gaseous ZrCl3(OPh), name: trichloro(phenoxo)zirconium; binary-encounter-Bethe (BEB) theory on Hartree-Fock orbitals with an ωB97M-V threshold (remark: not checked against measurements; Hartree-Fock's electronic state may differ from DFT's); total ionization cross section at an incident electron energy of 10 eV: 0.234 Å²; total ionization cross section at an incident electron energy of 12 eV: 0.900 Å²; total ionization cross section at an incident electron energy of 15 eV: 3.00 Å²; total ionization cross section at an incident electron energy of 20 eV: 8.56 Å²; total ionization cross section at an incident electron energy of 30 eV: 16.6 Å²; total ionization cross section at an incident electron energy of 50 eV: 23.5 Å²